Calculated properties

gaseous Co(SiHCl2)Cl was studied in ωB97X-D3(BJ) (remark: a ground state's spin is unsure), where its dipole moment equals 2.60 D.
gaseous Ir((CH3)3CNH)Cl2 was studied in ωB97X-D3(BJ), where its dipole moment equals 5.49 D.
Within ωB97X-D3(BJ), gaseous triplet CuH(SiH3)(acac) (acac: acetylacetonate) (remark: a species has a lower, rearranged form; a species is a high-lying triplet, not what would really form) is found to have a dipole moment of 3.54 D.
gaseous Sc(CH3CH2O)Cl2 was studied in ωB97X-D3(BJ), where its dipole moment equals 3.75 D.
gaseous Mo(CH3CH2O)Cl4 was studied in ωB97X-D3(BJ), where its dipole moment equals 4.99 D.
Within ωB97X-D3(BJ), gaseous Cu(P(CH3)3)(NH2NH) is found to have a dipole moment of 5.61 D.
Within ωB97X-D3(BJ), gaseous Sc(CH3O)2Cl is found to have a dipole moment of 3.81 D.
gaseous Co(C15H23Si2)2 (C15H23Si2 has SMILES C[Si](C)(C)c1cc([Si](C)(C)C)[c-]2ccccc12) (from the crystal with space group P21/c, 4 formula units per primitive cell) was studied in rev-vdW-DF2, where its dipole moment equals 1.06 D and its mean Co-C bond length equals 2.118 Å.
gaseous In(iPr-guan)2Cl (from the crystal with space group P21/c, Z = 4 per primitive cell, hypothetical packing taken from the Al analogue) was studied in rev-vdW-DF2, where its dipole moment equals 5.50 D, its mean In-Cl bond length equals 2.410 Å and its mean In-N bond length equals 2.240 Å.
Within rev-vdW-DF2, gaseous Ta(iPr-guan)(C5Me5)(NtBu) (corresponding to the crystal of space group P21/c with a primitive cell of 4 formula units) is found to have a dipole moment of 3.66 D, a mean Ta-N bond length of 2.066 Å and a mean Ta-C bond length of 2.458 Å.
Within ωB97M-V without VV10//ωB97X-D3(BJ), gaseous Cu(thd)2 (name: bis(2,2,6,6-tetramethyl-3,5-heptanedionato)copper) is found to have a dipole moment of 0.00 D.
gaseous Zr2(C8H20N2Si)4 (C8H20N2Si has SMILES CC(C)[N-][Si](C)(C)[N-]C(C)C) (corresponding to the crystal of space group P21/c with a primitive cell of 4 formula units) was studied in rev-vdW-DF2, where its dipole moment equals 0.07 D, its mean Zr-N bond length equals 2.202 Å and its mean bridged Zr-Zr distance equals 3.550 Å.